monoclinic ZrAgSi₂O₇ (C2), at 300 K; DFT-r2SCAN; median free path (heat carriers) 5.8 nm; median speed (heat carriers) 3.1 km/s; median lifetime (heat carriers) 1.8 ps
hexagonal CaAgSb (calcium silver antimonide) (P6₃mc), at 300 K; r2SCAN+rVV10; median free path (heat carriers) 19 nm; median speed (heat carriers) 2.0 km/s; median lifetime (heat carriers) 9.2 ps
La2CoPtO6 (P21/c), at 600 K; r2SCAN+U; median free path (heat carriers) 16 nm; median speed (heat carriers) 2.5 km/s; median lifetime (heat carriers) 6.4 ps
monoclinic CaPO₃ (P2₁/c), at 600 K; DFT-r2SCAN; median free path (heat carriers) 11 nm; median speed (heat carriers) 2.8 km/s; median lifetime (heat carriers) 3.5 ps
rhombohedral LuSF (R3̄m), at 600 K; DFT-r2SCAN; median free path (heat carriers) 16 nm; median speed (heat carriers) 2.2 km/s; median lifetime (heat carriers) 5.9 ps
rhombohedral GaGeS (R3̄m), at 300 K; r2SCAN+rVV10; median free path (heat carriers) 66 nm; median speed (heat carriers) 2.3 km/s; median lifetime (heat carriers) 29 ps
triclinic ZnMn₂GaO₆ (zinc manganese gallium oxide) (P1), at 600 K; r2SCAN+U; median free path (heat carriers) 22 nm; median speed (heat carriers) 3.7 km/s; median lifetime (heat carriers) 5.3 ps
HfMoO4 (C2/m), at 600 K; r2SCAN+U; median free path (heat carriers) 19 nm; median speed (heat carriers) 3.4 km/s; median lifetime (heat carriers) 5.1 ps
rhombohedral calcium manganate (R3̄), at 300 K; r2SCAN+U; median free path (heat carriers) 38 nm; median speed (heat carriers) 4.1 km/s; median lifetime (heat carriers) 9.5 ps
Tm2Mn2O7 (Fd-3m), at 600 K; r2SCAN+U; median free path (heat carriers) 13 nm; median speed (heat carriers) 3.5 km/s; median lifetime (heat carriers) 4.6 ps
triclinic RhSO₄F (P1̄), at 300 K; DFT-r2SCAN; median free path (heat carriers) 59 nm; median speed (heat carriers) 3.3 km/s; median lifetime (heat carriers) 15 ps
hexagonal tungsten monocarbide, at 300 K; DFT-r2SCAN; median free path (heat carriers) 530 nm; median speed (heat carriers) 3.3 km/s; median lifetime (heat carriers) 110 ps